First-principles data

Q: What does PBEsol on rescaled r²SCAN geometries give for a freestanding (10-11) thin film (t = 1.13 nm) of NbSi<sub>2</sub> [P6<sub>2</sub>22, no. 180] (29-layer slab, Si-terminated on both sides, outermost Si–Si interlayer spacing 0.67 Å before relaxation) (remark: this method missed its lab check on elements' work functions; partly reconstructed from the ideal cut)?
A: The work function is 4.95 eV.

Task: estimate the harmonic transition-state theory on optB88-vdW//rev-vdW-DF2 result for the reaction Ru(cyclo[CH2CHCHCHCHCH])(CO)3* → Ru(CO)3* + cyclo[CH2CHCHCHCHCH]* on Ru(10-11) (remark: the same calculation in rev-vdW-DF2 missed its lab check on barriers; an adsorbate's ring lies on the surface, and has nearly left its metal; the barrier may be too low, as DFT didn't follow the whole path; the barrier may be far too high, as the path may not begin at the reactant's lowest pose).
Answer: log10 k<sub>f</sub>(200 °C) in s⁻¹ 8.8, log10 k<sub>f</sub>(300 °C) in s⁻¹ 9.6 and log10 k<sub>f</sub>(400 °C) in s⁻¹ 10.2

Q: What does DFT (r2SCAN) give for a free-standing [0001] NW (diameter 2.05 nm) of MoP [P-6m2, no. 187] (73 atoms per unit cell, composition Mo<sub>37</sub>P<sub>36</sub>) (remark: this method missed its lab check on elements' work functions; magnetic here, unlike the bulk, perhaps spuriously)?
A: The work function is 4.38 eV.

Task: estimate the DD-PBE0 on HSE06 geometries result for a vacancy–In defect pair (v<sub>Ge</sub>–In<sub>Ge</sub>) in diamond-cubic Ge [Fd-3m, no. 227] (at the measured lattice, charge -2, spin 1/2, about C2h symmetry, nucleus: In with 6 Ge at 2.83 to 2.86 Å, part of the defect, 2.85 Å from the atom with the most spin) (remark: probably depends on the cell's size; sensitive to the k-mesh; the isotropic part lacks core polarization).
Answer: isotropic hyperfine coupling constant a<sub>iso</sub> for ¹¹⁵In -143 MHz and anisotropic ¹¹⁵In hyperfine interaction constant b (A∥ = a + 2b) -0.72 MHz

Task: estimate the PBEsol on HSE06 geometries result for an Al–Al defect pair (Al<sub>Si</sub>–Al<sub>Si</sub>) in hafnon (HfSiO<sub>4</sub>) (charge -1, spin 1/2, about Cs symmetry, nucleus: O with 1 Si at 1.63 Å and 2 Hf at 2.11 to 2.30 Å, 2.79 Å from the atom with the most spin, mean of 2 alike) (remark: this charge is never the stable one).
Answer: isotropic hyperfine parameter a for ¹⁷O -2.34 MHz, anisotropic ¹⁷O hyperfine coupling constant b (A∥ = a + 2b) -5.82 MHz, C<sub>Q</sub>(¹⁷O) 2.34 MHz and site spin magnetisation (Voronoi-cell integration) 0.035 electrons

Q: What does harmonic transition-state theory on optB88-vdW//rev-vdW-DF2 give for CH<sub>2</sub>CNCH<sub>2</sub>* → CH<sub>2</sub>NCCH* + H* on η2-CuAl(001) (Al/Cu-terminated, axis convention b < c < a) (remark: the same calculation in rev-vdW-DF2 missed its lab check on barriers)?
A: The log10 k<sub>f</sub>(200 °C) in s⁻¹ is -2.5, the log10 k<sub>f</sub>(300 °C) in s⁻¹ is 0.4, the log10 k<sub>f</sub>(400 °C) in s⁻¹ is 2.5 and the base-10 logarithm of the per-site reverse rate constant in s⁻¹ at 300 °C and unit coverages is 1.1.

Q: What does RPBE//rev-vdW-DF2 give for the reaction CH3C(C)CH* → CH3CC* + CH* on Al/Cu-terminated θ-CuAl2(101)?
A: The energy barrier for the surface reaction from the adsorbed initial state is 1.65 eV.

Q: What does hybrid DFT (HSE06) give for a Ge vacancy near the interface of SiO2 on Si0.75Ge0.25(110) strained to Si (6.8 Å into the Si0.75Ge0.25 from interface 1, at a site bonded to 1 Ge + 3 Si) (remark: one site in one model)?
A: The net spin magnetic moment in charge state -2 is 0.00 μB and the minimum Si–Si distance across the vacancy (q = -2) is 2.59 Å.

Task: estimate the hybrid DFT (HSE06) result for Te replacing O in wurtzite ZnO (spin magnetic moments of 0 and 1 μB in charge states +2 and +1, respectively) (remark: a lower electronic state was found; one vibration describes it poorly; such values missed their lab check).
Answer: Huang–Rhys factor in charge state +2, starting from the geometry of charge state +1 35, accepting-mode phonon energy ħΩ for charge state +2, along the +2/+1 configuration coordinate 35 meV and accepting-mode phonon energy ħΩ for charge state +1, along the +2/+1 configuration coordinate 28 meV

Task: estimate the PBEsol on HSE06 geometries result for Tc replacing Al in wurtzite AlN (charge -2, spin 2, about Cs symmetry, nucleus: Tc with 4 N at 2.13 to 2.28 Å, part of the defect and with the most spin).
Answer: site spin magnetisation (Voronoi-cell integration) 2.694 electrons

Q: What does HSE06 (relaxed in HSE06) give for an O vacancy holding one H in amorphous In-Mg oxide (In:Mg = 5:1) (remark: a learned potential made the glass; not checked against measurements; only 6 of 12 sites gave a value; leaves out levels buried in the valence band; some of its traps are shallow in r2SCAN, and may ionise in a larger cell)?
A: The site-to-site spread (SD) of the occupied defect Kohn-Sham eigenvalue, charge state -1 is 0.36 eV.

Q: What does DFT (r2SCAN) give for Ga replacing Zr in monoclinic ZrO<sub>2</sub> (spin magnetic moments of 3 and 2 μB in charge states +2 and +1, respectively) (remark: the same atoms are lower as another defect; one charge would lose its carrier to a band; the host also self-traps holes; such energies were too low in their lab check)?
A: The vertical excitation energy from the VBM to the defect level, initial charge state +2 is 0.42 eV.

Task: estimate the DFT (r2SCAN) result for a Ga atom (bonded to 4 O; 2.36 Å from the defect) at an O vacancy holding one H (charge +1; as H on metal; the missing O was bonded to 2 Ga and 1 Zn; nearest metals Zn at 1.9 Å, Ga at 2.0 Å, Ga at 2.4 Å, Zn at 3.2 Å and Ga at 3.3 Å) in non-crystalline Ga-Zn oxide of metal composition Ga:Zn = 1:2 (remark: not checked against measurements; a learned potential made the glass; without the cell's charged background, about 0.2 eV higher per unit of positive charge; with the core hole its sign may differ).
Answer: initial-state ΔBE(Ga 1s) vs. the Ga mean in the defect-free film 0.55 eV and initial-state Ga 1s core-level binding energy shift relative to the same atom in the defect-free structure 0.06 eV

Task: estimate the r²SCAN+rVV10 result for a C atom (in C4H10AlO; bonded to 3 H and C; one of 2 alike) of the adsorbed product of the step Si-H* + AlMe2(OiPr) → Si-AlMe(OiPr)* + CH4 on Si<sub>0.5</sub>Ge<sub>0.5</sub>(100)-(2×1):H with one H per dimer atom (adsorbate coverage of 0.82 per nm²) (remark: one random arrangement of the alloy; the product may have lower forms).
Answer: carbon–hydrogen bond length 1.09 Å, r(C-C) 1.52 Å and z coordinate relative to the highest non-hydrogen atom of the slab without adsorbate 4.1 Å

Task: estimate the DFT (r2SCAN) result for interstitial O near the interface of Al2O3 on Al0.25Ga0.75N(0001) (0.9 Å into the amorphous Al2O3 from interface 1, the Ga face, (0001), of Al0.25Ga0.75N against Al2O3, bonded to 3 Al at charge +1, bonded to 3 Al at charge -2) (remark: one site in one model; one charge is only metastable; the glass itself may hold the carrier; the defect moves or rebonds away from this site; its depth differs with its charge; the same calculation in HSE06 missed its lab check).
Answer: energy of the +1/0 transition level relative to the valence-band edge of Al<sub>0.25</sub>Ga<sub>0.75</sub>N -0.06 eV

Task: estimate the HSE06-D3(BJ) on r²SCAN+rVV10 geometries result for a bilayer of HfSSe (Se-Hf-S from the bottom) on HfSe<sub>2</sub> in AbC BaC stacking (stacking sequence read from the bottom up, capital letters denote anions, lattice-matched by strain) (remark: not checked against measurements; sensitive to the layer spacing, which this method didn't relax).
Answer: total energy minus that of the AbC AcB-stacked structure 2.15 meV per unit cell